At the DFT (LDA) level, LiBi (P6_3/mmc, no. 194) shows a V/N of 21.7 Å³/atom.

According to PET-OMat-S (machine-learned potential), LiTaRuSi (F-43m) has a lowest zone-center optical phonon frequency (negative if imaginary) of 213.4 cm^-1.

At the AM05 level, Ge2Si11C (Imm2) shows a computed E_gap of 0.00 eV.

At the DFT-HSE06 level, CdSiN2 (I-42d) (+2.4% biaxial strain in the (001) plane) shows a cell length a of 4.910 Å, a length of lattice vector c of 7.905 Å, a density of 5.873 g/cm3, an average nearest-neighbor distance of 1.891 Å, a shortest Cd nearest-neighbour distance of 2.311 Å and a maximum first-shell bond length around cadmium of 2.311 Å.